Within optPBE-vdW, neutral interstitial N (N_{i}) in Co2Pt5Ni5 in C2/m (supercell size: 36 atoms) is found to have a mean density of states in a window of roughly ±0.4 eV centred on EF of 1.351 states/eV per atom, a DOS spin polarization near EF of -36.72 % and a maximum spin magnetic moment on a single atom of 1.861 μ_B.
Within PBEsol+SOC, Sn3Pb in I-42d is found to have a mean density of states in a window of roughly ±0.4 eV centred on EF of 0.506 states/eV per atom and a mixing energy relative to Sn and Pb in the I41/amd structure of 16.84 meV/atom.
Within hybrid DFT (HSE06), Ca4In3 in R-3 is found to have a mean density of states in a window of roughly ±0.4 eV centred on EF of 0.402 states/eV per atom.
Within DFT (PBEsol), Mn substituting for Fe (9-fold site) in HfFe5B2 in Immm (1 in 15) is found to have a mean density of states in a window of roughly ±0.4 eV centred on EF of 0.707 states/eV per atom, a DOS spin polarization near EF of -13.88 %, a net spin magnetization integrated over the cell of 26.27 μ_B and a maximum spin magnetic moment on a single atom of 1.868 μ_B.